Computed values

Calculations on a silicon dangling bond with three silicon neighbors after fluorine addition, close to the interface of Al2O3 with Si(001) (at a depth of 0.9 Å in Si, measured from interface 1 between its upper (001) face and Al2O3) with r²SCAN (remark: one site in one model; the site was built around H, so may be tight; a lower structure may be missing; the passivant also bonds to other atoms; not checked against measurements) yield a binding energy (positive if bound) relative to interstitial F 8.0 Å into the Si (Fermi level at the VBM of Si) of 2.27 eV, a binding energy (positive if bound) relative to interstitial F 8.0 Å into the Si (Fermi level at mid-gap of Si) of 2.65 eV and a binding energy (positive if bound) relative to interstitial F 8.0 Å into the Si (Fermi level at the CBM of Si) of 2.28 eV.